First-principles data

With r2SCAN with HSE06's shift, we obtain for amorphous Sn70In30 oxide (remark: a learned potential made the glass) a refractive index at 633 nm of 2.097.